{"formula": "m-HfO2", "case": "Sc–Ta complex (ScHf–TaHf), charge 0, atom: O with 1 Ta at 1.93 Å, 1 Hf at 2.08 Å and 1 Sc at 2.23 Å, 1.9 Å from the defect", "xc": "HSE06 ΔSCF on r2SCAN geometries", "remark": "such values missed their lab check", "ΔE_B(O 1s) relative to the same site in the perfect lattice [eV]": 0.16, "O 1s XPS chemical shift vs. the mean of all oxygen sites in the defect-free crystal [eV]": -0.10}